NbW3S6Te2 [P3m1], point defect I_{S} (site 2 of 6), 1 out of 18; MACE-MPA-0 (machine-learned potential) (remark: doubtful: it includes the strain energy of another functional's geometry); substitution energy: 1.63 eV
InSbSe2 [R-3m], point defect P_{Se}, 1 out of 14; r2SCAN meta-GGA; substitution energy: 0.76 eV